Computed values

isolated Zn adatom at a close-packed step edge of Ir(100); transition-state theory on RPBE with r²SCAN+rVV10's prefactor (remark: the same calculation in r2SCAN+rVV10 missed its lab check on barriers); rate per path of hopping on the terrace (25 °C): 650 s⁻¹; rate per path of hopping on the terrace (100 °C): 61000 s⁻¹; rate per path of hopping on the terrace (250 °C): 1.1e+07 s⁻¹; rate per path of hopping on the terrace (400 °C): 1.9e+08 s⁻¹
isolated Pt adatom at a close-packed step edge of V(110); transition-state theory on PBEsol (remark: the same calculation in r2SCAN+rVV10 missed its lab check on barriers); rate per path of hopping on the terrace (25 °C): 41000 s⁻¹; rate per path of hopping on the terrace (100 °C): 1.3e+06 s⁻¹; rate per path of hopping on the terrace (250 °C): 7e+07 s⁻¹; rate per path of hopping on the terrace (400 °C): 6.3e+08 s⁻¹
isolated osmium adatom at a B step on Os(0001); transition-state theory on PBEsol with r²SCAN+rVV10's prefactor (remark: the same calculation in r2SCAN+rVV10 missed its lab check on barriers); rate per path of hopping on the terrace (25 °C): 0.011 s⁻¹; rate per path of hopping on the terrace (100 °C): 9.4 s⁻¹; rate per path of hopping on the terrace (250 °C): 20000 s⁻¹; rate per path of hopping on the terrace (400 °C): 1.4e+06 s⁻¹
lone Zn adatom at a square-microfaceted A step on Pd(111); transition-state theory on PBEsol (remark: the same calculation in r2SCAN+rVV10 missed its lab check on barriers; only a scale, as the barrier is under 3 kT); rate per path of hopping on the terrace (250 °C): 1.3e+11 s⁻¹; rate per path of hopping on the terrace (400 °C): 2.4e+11 s⁻¹
single ruthenium adatom at the Ti-substituted A step (square microfacet) of Ru(0001), Ti in every third edge site; transition-state theory on r²SCAN+rVV10 with PBEsol's prefactor (remark: this method missed its lab check on barriers; the adatom is metastable, as it's lower once it enters or rearranges the surface; the slab's magnetism may be an artefact; the added element's arrangement is assumed); rate per path of hopping on the terrace (25 °C): 2100 s⁻¹; rate per path of hopping on the terrace (100 °C): 150000 s⁻¹; rate per path of hopping on the terrace (250 °C): 1.9e+07 s⁻¹; rate per path of hopping on the terrace (400 °C): 2.8e+08 s⁻¹
lone Ag adatom at a square-microfaceted A step on Re(0001); transition-state theory on PBEsol with r²SCAN+rVV10's prefactor (remark: the same calculation in r2SCAN+rVV10 missed its lab check on barriers; only a scale, as the barrier is under 3 kT); rate per path of hopping on the terrace (250 °C): 9.9e+10 s⁻¹; rate per path of hopping on the terrace (400 °C): 1.8e+11 s⁻¹
a single Mg adatom at a close-packed step of Ta(110); transition-state theory on RPBE with PBEsol's prefactor (remark: the same calculation in r2SCAN+rVV10 missed its lab check on barriers; only a scale, as the barrier is under 3 kT); rate per path of hopping on the terrace (250 °C): 1.4e+11 s⁻¹; rate per path of hopping on the terrace (400 °C): 2.5e+11 s⁻¹
single zirconium adatom at the B-type step edge, with its triangular microfacet, on platinum (111); transition-state theory on RPBE with PBEsol's prefactor (remark: the same calculation in r2SCAN+rVV10 missed its lab check on barriers; the adatom is metastable, as it's lower once it enters or rearranges the surface); rate per path of hopping on the terrace (25 °C): 4.7e+09 s⁻¹; rate per path of hopping on the terrace (100 °C): 1.7e+10 s⁻¹; rate per path of hopping on the terrace (250 °C): 7.2e+10 s⁻¹
isolated Zn adatom at a close-packed step edge of Rh(100); transition-state theory on RPBE with PBEsol's prefactor (remark: the same calculation in r2SCAN+rVV10 missed its lab check on barriers); rate per path of hopping on the terrace (25 °C): 7100 s⁻¹; rate per path of hopping on the terrace (100 °C): 410000 s⁻¹; rate per path of hopping on the terrace (250 °C): 4.2e+07 s⁻¹; rate per path of hopping on the terrace (400 °C): 5.4e+08 s⁻¹